First-principles data

## TaNbMoRh (space group F-43m)
HSE06 results
computed electronic band gap: 0.00 eV

## MgZn (space group Cmcm)
r2SCAN results
mean density of states in a window of roughly ±0.2 eV centred on E_F: 0.289 states/eV per atom
mean magnitude of the group velocity on the Fermi surface: 10.42 10⁵ m/s
intraband plasma frequency ω_p (isotropic average): 7.600 eV
direction-averaged resistivity scaling figure of merit (ρ_0λ): 10.41 10⁻¹⁶ Ω m²

## Lu2ZrN3 (space group P-3m1), keeping the Y2ZrN3 lattice
PBEsol results
electrical resistivity at 300 K: 24.1 μΩ-cm

## Zn2Cd2STe3 (space group C2)
AM05 results
ΔE_mix vs. I-42m Zn4STe3 and I-42m Cd4STe3: 3.791 meV/atom

## CsRbMg2Cl6 (space group Fm-3m)
PBEsol results
transverse wave speed c_T in a polycrystalline solid: 2.586 km s⁻¹
Debye temperature (elastic): 292.0 K

## Ga5Al2NAs6 (space group R3m)
PET-OMAD-S+D3(BJ) (machine-learned potential) results
elastic constant C44: 31.71 GPa
ν_H: 0.311
estimated Vickers hardness (empirical correlation): 5.032 GPa
v_L (polycrystal): 4.919 km s⁻¹
transverse wave speed c_T in a polycrystalline solid: 2.576 km s⁻¹
Debye temperature (elastic): 313.7 K

## SiGeS2Se2 (space group P-3m1)
r²SCAN+rVV10 results
mean density of states in a window of roughly ±0.2 eV centred on E_F: 0.131 states/eV per atom
modulus of rigidity (Hill average): 22.89 GPa
Hill Young's modulus E_H: 57.84 GPa
elastic constant C11: 152.0 GPa
elastic constant C12: 55.27 GPa
elastic constant C13: 9.75 GPa

## Cs2Na2OIBr (space group I4mm)
PBEsol0 results
computed lowest direct bandgap: 3.401 eV